DFT results

PET-OMat-S (machine-learned potential) run on Fe3Ni2 (R-3m) finished: formation enthalpy = 0.05 eV per atom
DFT-PBE run on In2GeSiO7 (Cm) finished: formation enthalpy = -1.93 eV per atom